## the product complex of the gas-phase reaction CoCp2 + SiCl(OSiH3)3 → CoCpCl + Si(OSiH3)3(cyclo[CHCHCHCHCH]), doublet; second reactant: a molecular model of a chloride; surface modeled: silica
ωB97M-V//ωB97X-D3(BJ) results
remark: not checked against measurements
enthalpy relative to the separated reactants at 298 K: 50.1 kJ/mol

## Sb on Si's site with added H near the interface of nitrided SiO2 on the polar faces of 4H-SiC, 3.1 Å into the 4H-SiC from interface 1, the Si face, (0001), of 4H-SiC against nitrided SiO2
r2SCAN results
remark: one site in one model; its depth differs with its charge; not checked against measurements
H binding energy at fixed charge state q = +1 (free-atom reference, positive = bound): 1.92 eV
H binding energy at fixed charge state q = 0 (free-atom reference, positive = bound): 3.70 eV
energy gained on binding a free H atom with the Fermi level at the top of the 4H-SiC valence band: 2.57 eV
Eb vs. free H atom (EF = Ev + Eg/2 in 4H-SiC, > 0 if bound): 2.57 eV
energy released on binding a free H atom with the Fermi level at the bottom of the 4H-SiC conduction band: 3.70 eV